{"compound": "the reaction Ru(MeCp)2* → Ru(MeCp)* + (MeCp)* on Ru(0001) precovered with 7.5 CO per nm²", "system": "1.59 nm² cell", "method": "harmonic transition-state theory on rev-vdW-DF2", "remark": "this method missed its lab check on clean surfaces' barriers; may be too fast, as any rise to the separated fragments isn't counted", "log10(kf/s⁻¹) at 200 °C": -2.8, "log10(kf/s⁻¹) at 300 °C": -0.1, "log10(kf/s⁻¹) at 400 °C": 1.8}
{"compound": "CHC(O)CCHCO* → CHCC(CH)O* + CO* on Ir(100)", "method": "harmonic transition-state theory on rev-vdW-DF2", "remark": "this method missed its lab check on barriers", "log10(kf/s⁻¹) at 200 °C": 10.7, "log10(kf/s⁻¹) at 300 °C": 11.1, "log10(kf/s⁻¹) at 400 °C": 11.4, "log10 of the site-normalized backward rate constant in s⁻¹ at unit coverages, 300 °C": 2.1}
{"compound": "Rh(CH2CHCH2)2* + O* -> Rh(CH2CHCH2)(CH2CHCH)* + OH* on Rh (100)", "method": "harmonic transition-state theory on rev-vdW-DF2", "remark": "this method missed its lab check on barriers", "log10 of the forward rate constant in s⁻¹ at 200 °C, per site at unit coverages": 3.8, "log10 of the forward rate constant in s⁻¹ at 300 °C, per site at unit coverages": 5.3, "log10 of the forward rate constant in s⁻¹ at 400 °C, per site at unit coverages": 6.4, "log10 of the site-normalized backward rate constant in s⁻¹ at unit coverages, 300 °C": 3.4}
{"compound": "the reaction Cu(hfac)(cod)* → Cu(cyclo[CH2CH2CHCHCH2CHCHCH])(hfac)* + H* on Al-terminated θ-CuAl2(001) precovered with 21.9 Cu per nm²", "system": "1.83 nm² cell, cod: 1,5-cyclooctadiene, hfac: hexafluoroacetylacetonate", "method": "harmonic transition-state theory on rev-vdW-DF2", "remark": "this method missed its lab check on clean surfaces' barriers; the surface itself rearranges; the layer rearranges into a lower form than its reference; an adsorbed state may be short-lived; it may split as it lands; the barrier may be far too high, as the path may not begin at the reactant's lowest pose; counts from the reactant's rearranged layer; the top may be too high, as its layer is in a higher form than the reactant's; the layer is metastable; may be too fast, as any rise to the separated fragments isn't counted", "log10(kf/s⁻¹) at 200 °C": 2.9, "log10(kf/s⁻¹) at 300 °C": 4.6, "log10(kf/s⁻¹) at 400 °C": 5.8}
{"compound": "dissociation of adsorbed SiHCl3 into adsorbed SiCl3 and H on I-covered, Si-terminated tetragonal MoSi2(112) (5.6 I nm⁻²)", "system": "1.24 nm² cell", "method": "harmonic transition-state theory on r²SCAN+rVV10//rev-vdW-DF2", "remark": "the same calculation in rev-vdW-DF2 missed its lab check on clean surfaces' barriers; the surface itself rearranges; the barrier may be too high, as the path starts above the reactants' lowest state; the layer rearranges into a higher form than its reference, and a lower one may exist; the search may have missed a lower arrangement of the layer; may be too fast, as any rise to the separated fragments isn't counted", "log10(kf/s⁻¹) at 200 °C": -12.5, "log10(kf/s⁻¹) at 300 °C": -8.2, "log10(kf/s⁻¹) at 400 °C": -5.1}
{"compound": "dissociation of adsorbed N2H4 to adsorbed NH2NH and H on Mo(321) with 1.8 preadsorbed acetylacetonate ligands per nm²", "system": "1.67 nm² cell, acac: acetylacetonate", "method": "harmonic transition-state theory on optB88-vdW//rev-vdW-DF2", "remark": "the same calculation in rev-vdW-DF2 missed its lab check on clean surfaces' barriers; the layer has a lower arrangement that the search missed", "log10(kf/s⁻¹) at 200 °C": 8.2, "log10(kf/s⁻¹) at 300 °C": 9.0, "log10(kf/s⁻¹) at 400 °C": 9.6, "log10 of the site-normalized backward rate constant in s⁻¹ at unit coverages, 300 °C": -1.5}
{"compound": "the reaction Rh(CO)2* → Rh(CO)* + CO* on Al/Rh-terminated RhAl(110) precovered with 5.9 Al(CH3) per nm²", "system": "1.01 nm² cell", "method": "harmonic transition-state theory on RPBE//rev-vdW-DF2", "remark": "the saddle has no imaginary mode on a rigid slab", "log10(kf/s⁻¹) at 200 °C": 6.8, "log10(kf/s⁻¹) at 300 °C": 7.8, "log10(kf/s⁻¹) at 400 °C": 8.6}
{"compound": "the reaction Al(CH3)3* + NiCl2* → Al(CH3)3Cl* + NiCl* on Al-terminated NiAl(100)", "method": "harmonic transition-state theory on rev-vdW-DF2", "remark": "this method missed its lab check on barriers; only an estimate, as no saddle converged; further bonds break past the saddle", "log10 of the forward rate constant in s⁻¹ at 200 °C, per site at unit coverages": 10.9, "log10 of the forward rate constant in s⁻¹ at 300 °C, per site at unit coverages": 11.3, "log10 of the forward rate constant in s⁻¹ at 400 °C, per site at unit coverages": 11.6}
{"compound": "dissociation of adsorbed Si2H6 into 2 SiH3* on Ni/Si-terminated NiSi(111) precovered with 8.6 CO nm⁻²", "system": "1.16 nm² cell", "method": "harmonic transition-state theory on r²SCAN+rVV10//rev-vdW-DF2", "remark": "the same calculation in rev-vdW-DF2 missed its lab check on clean surfaces' barriers; the surface itself rearranges; the saddle has no imaginary mode on a rigid slab; the layer rearranges into a higher form than its reference, and a lower one may exist; DFT didn't follow the whole path", "log10(kf/s⁻¹) at 200 °C": -9.8, "log10(kf/s⁻¹) at 300 °C": -6.4, "log10(kf/s⁻¹) at 400 °C": -4.0}
{"compound": "the reaction NO* → N* + O* on Al/Ru-terminated RuAl(110)", "method": "harmonic transition-state theory on rev-vdW-DF2", "remark": "this method missed its lab check on barriers", "log10(kf/s⁻¹) at 200 °C": 10.1, "log10(kf/s⁻¹) at 300 °C": 10.5, "log10(kf/s⁻¹) at 400 °C": 10.7, "log10 of the site-normalized backward rate constant in s⁻¹ at unit coverages, 300 °C": -7.9}
{"compound": "reaction Co(iPr-amd)2* → Co(iPr-amd)* + iPr-amd* on Si-terminated CoSi2(111) precovered with 6.1 Co per nm²", "system": "1.49 nm² cell, iPr-amd: N,N'-diisopropylacetamidinate", "method": "harmonic transition-state theory on optB88-vdW//rev-vdW-DF2", "remark": "the same calculation in rev-vdW-DF2 missed its lab check on clean surfaces' barriers; the program warned about an electronic state; DFT didn't follow the whole path; may be too fast, as any rise to the separated fragments isn't counted", "log10(kf/s⁻¹) at 200 °C": 8.5, "log10(kf/s⁻¹) at 300 °C": 9.4, "log10(kf/s⁻¹) at 400 °C": 10.1}
{"compound": "the reaction SiFCH3* → SiCH3* + F* on Si-terminated Mo5Si3(110)", "method": "harmonic transition-state theory on r²SCAN+rVV10//rev-vdW-DF2", "remark": "the same calculation in rev-vdW-DF2 missed its lab check on barriers", "log10(kf/s⁻¹) at 200 °C": 4.0, "log10(kf/s⁻¹) at 300 °C": 5.5, "log10(kf/s⁻¹) at 400 °C": 6.6, "log10 of the site-normalized backward rate constant in s⁻¹ at unit coverages, 300 °C": 7.7}
{"compound": "reaction Al(dmap)(CH3)2* → Al(CH3)2* + dmap* on Al/Cu-terminated η2-CuAl(001) (axes b < c < a)", "system": "dmap: 1-dimethylamino-2-propoxide", "method": "harmonic transition-state theory on rev-vdW-DF2", "remark": "this method missed its lab check on barriers; the barrier may be too low, as DFT didn't follow the whole path", "log10(kf/s⁻¹) at 200 °C": 2.4, "log10(kf/s⁻¹) at 300 °C": 4.3, "log10(kf/s⁻¹) at 400 °C": 5.6, "log10 of the site-normalized backward rate constant in s⁻¹ at unit coverages, 300 °C": 5.8, "log10 of the reaction probability per incident gas molecule at 300 °C": 0.0}
{"compound": "surface reaction H2O* + I* → HI* + OH* on ScSi(010) (setting c < a < b) with a mixed Sc/Si surface termination", "method": "harmonic transition-state theory on RPBE//rev-vdW-DF2", "log10 of the forward rate constant in s⁻¹ at 200 °C, per site at unit coverages": -0.6, "log10 of the forward rate constant in s⁻¹ at 300 °C, per site at unit coverages": 1.5, "log10 of the forward rate constant in s⁻¹ at 400 °C, per site at unit coverages": 3.0, "log10 of the site-normalized backward rate constant in s⁻¹ at unit coverages, 300 °C": 11.6}
{"compound": "reaction Ti(N(CH3)2)2Cl2* + SiH3* → Ti(N(CH3)2)2Cl* + SiH3Cl* on Si/Ti-terminated C54-TiSi2(131) (axes a < b < c)", "method": "harmonic transition-state theory on optB88-vdW//rev-vdW-DF2", "remark": "the same calculation in rev-vdW-DF2 missed its lab check on barriers", "log10 of the forward rate constant in s⁻¹ at 200 °C, per site at unit coverages": 2.1, "log10 of the forward rate constant in s⁻¹ at 300 °C, per site at unit coverages": 4.3, "log10 of the forward rate constant in s⁻¹ at 400 °C, per site at unit coverages": 5.9, "log10 of the site-normalized backward rate constant in s⁻¹ at unit coverages, 300 °C": 4.0}
{"compound": "elementary step *Hf(N(CH3)2) + *H → *Hf + *HN(CH3)2 on the Hf/N termination of HfN(100)", "method": "harmonic transition-state theory on optB88-vdW//rev-vdW-DF2", "remark": "the same calculation in rev-vdW-DF2 missed its lab check on barriers; the saddle is only one stage's, and another may be higher; DFT didn't follow the whole path", "log10 of the forward rate constant in s⁻¹ at 200 °C, per site at unit coverages": -9.8, "log10 of the forward rate constant in s⁻¹ at 300 °C, per site at unit coverages": -5.8, "log10 of the forward rate constant in s⁻¹ at 400 °C, per site at unit coverages": -2.9, "log10 of the site-normalized backward rate constant in s⁻¹ at unit coverages, 300 °C": 8.4}
{"compound": "adsorbed-state dissociation Ti(CH3CH(CH3)O)* → Ti* + CH3CH(CH3)O* on Ti5Si3(0001) terminated by both Si and Ti", "method": "harmonic transition-state theory on optB88-vdW//rev-vdW-DF2", "remark": "the same calculation in rev-vdW-DF2 missed its lab check on barriers; the program warned about an electronic state", "log10(kf/s⁻¹) at 200 °C": 5.2, "log10(kf/s⁻¹) at 300 °C": 6.4, "log10(kf/s⁻¹) at 400 °C": 7.3, "log10 of the site-normalized backward rate constant in s⁻¹ at unit coverages, 300 °C": 2.4}
{"compound": "surface reaction TiF4* → TiF3* + F* on aluminum-terminated Al3Ti(110) precovered with 5.7 C2H5/nm²", "system": "1.4 nm² cell", "method": "harmonic transition-state theory on RPBE//rev-vdW-DF2", "remark": "the surface itself rearranges; the layer rearranges into a higher form than its reference, and a lower one may exist; an adsorbed state may be short-lived; the barrier may be too high, as the path starts above the reactants' lowest state; the saddle has no imaginary mode on a rigid slab; may be too fast, as any rise to the separated fragments isn't counted; the reactant is unbound in this method, so this means little", "log10(kf/s⁻¹) at 200 °C": 4.1, "log10(kf/s⁻¹) at 300 °C": 5.6, "log10(kf/s⁻¹) at 400 °C": 6.7}
{"compound": "the reaction Al(N(CH3)2)3* + ZrCp2Cl2* → Al(N(CH3)2)3Cl* + ZrCp2Cl* on Al-terminated D023-ZrAl3(110)", "method": "harmonic transition-state theory on r²SCAN+rVV10//rev-vdW-DF2", "remark": "the same calculation in rev-vdW-DF2 missed its lab check on barriers", "log10 of the forward rate constant in s⁻¹ at 200 °C, per site at unit coverages": -1.5, "log10 of the forward rate constant in s⁻¹ at 300 °C, per site at unit coverages": 0.9, "log10 of the forward rate constant in s⁻¹ at 400 °C, per site at unit coverages": 2.6, "log10 of the site-normalized backward rate constant in s⁻¹ at unit coverages, 300 °C": 1.8}